Simulation summary

formula  space group  theory  result
vacancy-ordered double perovskite cesium hafnium bromide  -  r2SCAN+rVV10  n-type DOS effective mass 6.8 m₀; effective density of states in the conduction band at 300 K 4.4e+20 cm^-3; spacing of the two lowest CBs 0.00 eV; mh* 1.7 m₀; mdh* 6.3 m₀; effective valence band density of states (300 K) 4e+20 cm^-3
Hf1 Se4 Ta1  No. 12  r2SCAN+rVV10  product of resistivity and electron mean free path along the least favourable axis 220 ×10⁻¹⁶ Ω m²